Calculated properties

[LDA] BaPdO₂ in P4/mmm (remark: doubtful): density of states within about 0.4 eV of the Fermi energy = 0.471 states/eV per atom
[r2SCAN] TaNb₂C₃ in C2/m, ordered, space group C2/m, 44% unlike pairs: density of states within about 0.4 eV of the Fermi energy = 0.397 states/eV per atom
[LDA] MnP-type NiSi in Pnma: density of states within about 0.4 eV of the Fermi energy = 0.257 states/eV per atom
[LAK] WTiO4 in Pmn21, at 6 GPa: density of states within about 0.4 eV of the Fermi energy = 0.411 states/eV per atom
[PBE] B2 MgSc, relaxed from Pmma: density of states within about 0.4 eV of the Fermi energy = 1.084 states/eV per atom, total energy with respect to the CuPt structure type = -48.70 meV atom⁻¹
[PBEsol] AlGaNAs in P1, ordered, space group Cm, 67% unlike pairs: density of states within about 0.4 eV of the Fermi energy = 0.165 states/eV per atom
[SCAN] MgMn₄O₈ in F-43m: density of states within about 0.4 eV of the Fermi energy = 0.304 states/eV per atom, DOS spin polarization near EF = -94.48 %, max. atomic spin moment ms = 2.331 Bohr magnetons
[LDA] Hf₂Zr₃TaN₆ in P3m1, -4.5% biaxial strain parallel to (0001): density of states within about 0.4 eV of the Fermi energy = 0.323 states/eV per atom